formula, symmetry, method, result
C8H12N2O3, P-1, r2SCAN+rVV10, nitrogen 2p occupation number per atom 3.1; mean energy of the filled nitrogen 2p states measured from the valence band edge -6.51 eV
Mg4Ir7As6, Im-3m, r2SCAN meta-GGA, iridium 5d occupation number per atom 8.1; centroid of the occupied Ir 5d PDOS (E_F = 0) -3.44 eV; arsenic 4s occupation number per atom 1.6; centroid of the occupied As 4s PDOS (E_F = 0) -12.75 eV; arsenic 4p occupation number per atom 3.7; centroid of the occupied As 4p PDOS (E_F = 0) -5.33 eV
monoclinic Fr₆I₅Br, "C2/m, monoclinic", r2SCAN+rVV10, iodine 5p occupation number per atom 5.7; mean energy of the filled iodine 5p states measured from the valence band edge -0.28 eV; bromine 4p occupation number per atom 5.8; mean energy of the filled bromine 4p states measured from the valence band edge -0.73 eV
monoclinic PtSbS₄, "C2/m, monoclinic", r2SCAN+rVV10, platinum 5d occupation number per atom 8.2; centroid of the occupied Pt 5d PDOS (E_F = 0) -5.16 eV; antimony 5s occupation number per atom 1.7; centroid of the occupied Sb 5s PDOS (E_F = 0) -9.85 eV; antimony 5p occupation number per atom 2.4; sulfur 3p occupation number per atom 4.4